rev-vdW-DF2 gives the surface reaction CCH2CH2C(ads) + O(ads) → CCH2CHC(ads) + OH(ads) on Ir(211) (remark: this method missed its lab check) an activation energy relative to the separately adsorbed reactants of 1.32 eV.

r2SCAN + a Boltzmann size-effect model gives niobium tin carbide MAX phase (single-crystalline, (10-10) top surface, I ∥ [-12-10], specularity parameter p = 0 at all surfaces) (remark: not checked against measurements; its bulk resistivity comes from a calculation that missed its lab check) a thin-film resistivity at 295 K and 5 nm thickness of 24.6 μΩ cm, a thin-film resistivity at 295 K and 10 nm thickness of 19.2 μΩ cm and a thin-film resistivity at 295 K and 20 nm thickness of 16.5 μΩ cm.

B2GP-PLYP-D3(BJ)//ωB97X-D3(BJ) gives gaseous CF2ClBr (name: bromochlorodifluoromethane) (remark: not checked against measurements) an adiabatic electron affinity (EA_a) of 1.09 eV.

r2SCAN+rVV10//rev-vdW-DF2 predicts that CH2 on CH3-precovered Mo(110) (5.3 CH3/nm²) (in-plane cell area 1.12 nm²) (remark: the same calculation in rev-vdW-DF2 missed its lab check on clean surfaces; the layer rearranges into a higher form than its reference, and a lower one may exist) has an E_form using CH4 gas and H2 gas as references of 0.65 eV and a change in adsorption energy relative to the clean surface (positive = weaker binding) of 0.46 eV.

r2SCAN+rVV10 gives Gd-doped wurtzite Al0.83Sc0.17N with Gd on 2.08% of cation sites (σ = 0, monodomain, single SQS configuration, Al39Sc8GdN48) a clamped-ion e33 of -0.50 C/m2, a piezoelectric tensor component e33, internal-displacement contribution of 2.43 C/m2 and a clamped-ion elastic stiffness C33 of 406 GPa.

DFT (r2SCAN) gives an extra Cu atom in amorphous TeO2 (charge +2, mean over cells' lowest sites) (remark: a learned potential made the glass) a Bader charge of Cu of 1.17 e and a total spin moment M_tot of 1 Bohr magnetons.

r2SCAN on r2SCAN+rVV10 geometries gives an N atom (in C4H12HfN2; bonded to 2 C and Hf) of the adsorbed product of the step O-H* + O-Hf(NMe2)3* → (O)2Hf(NMe2)2* + HNMe2 (earlier: Hf(NMe2)4 binds at O-H and loses NMe2 as HNMe2) on hydroxylated (-111) surface of monoclinic HfO2 with 2.3 terminal and 2.3 bridging OH groups per nm² (adsorbate coverage of 0.76 per nm²) (remark: the product may have lower forms) a Bader charge on N in the ground state of -1.31 e, a final-state Bader charge of N, including the core-hole charge of -1.20 e and an adsorbate's uptake of Bader electrons in response to core ionisation (overstates the charge transfer) of 0.22.

ωB97X-D3(BJ) predicts that gaseous Ge(OMe)4⁻ (doublet, anion of: tetramethoxygermane) has a minimum Ge–O distance between central atom and ligand of 1.828 Å, a longest Ge–O distance from the central atom to a ligand of 1.912 Å, a θ_min(O–Ge–O) of 93 degrees and a maximum O-Ge-O angle of 168 degrees.

DFT (r2SCAN) predicts that B33 HfNi (Cmcm) (r2SCAN structure, axes a < c < b) has a ρ₀λ product along a (constant mean free path approximation) of 11.7 ×10⁻¹⁶ Ω m², a b-axis ρ₀λ figure of merit in the constant-mean-free-path approximation of 14.7 ×10⁻¹⁶ Ω m², a c-axis ρ₀λ figure of merit in the constant-mean-free-path approximation of 17.6 ×10⁻¹⁶ Ω m² and a resistivity-mean free path product ρλ in the constant-λ approximation (from the orientationally averaged conductivity) of 14.2 ×10⁻¹⁶ Ω m².

rev-vdW-DF2//r2SCAN+rVV10 gives the reaction O-H* + Hf(NMe2)4 → O-Hf(NMe2)3* + HNMe2 (first ligand exchange) on hydroxylated monoclinic ZrO2(001), with 7.5 bridging OH per nm² (1.07 nm² cell) (remark: r2SCAN+rVV10 missed its lab check on barriers; no saddle was found; the barrier from the intact adsorbed state is unknown) an overall activation energy, largest rise from any state to a later one, with desorption included of 0.48 eV.

r2SCAN+rVV10 gives originally adsorbate-free amorphous Al2O3 following an uptake of 14.4 HF per nm² (surface area of 1.11 nm² per cell) (remark: a rebuilt layer, which a real surface needn't reach; one patch of a glass that a learned potential made; the slab may be too thin) a ⟨q_Bader⟩ before modification, surface Al sites taking up 1 added F of 2.58 e, an average Bader charge on surface Al atoms with 1 added F, after surface modification of 2.60 e, an initial mean bond distance to back-bonded O neighbours, intact bonds, for surface Al that takes up 1 added F of 1.818 Å and an avg. Al-O back bond length, modified surface, intact bonds, surface Al with 1 added F of 1.834 Å.

LAK on r2SCAN geometries predicts that an O atom (bonded to 3 In and 1 Ga; to 2 In and 1 Ga without the defect; 3.02 Å from the defect) at interstitial H (charge -1; as a hydroxyl; nearest metals In at 2.8 Å, In at 2.8 Å, In at 2.9 Å, In at 3.0 Å and In at 3.1 Å) in amorphous mixed oxide of indium, gallium and zinc in the atomic proportions 2:1:1 (remark: such values missed their lab check; a learned potential made the glass; it may ionize in a larger cell; metals trap two of the electrons, and in HSE06 such forms are almost never as stable as charge +1; includes a lasting rearrangement of the glass) has a NQCC C_Q for ¹⁷O of -3.60 MHz.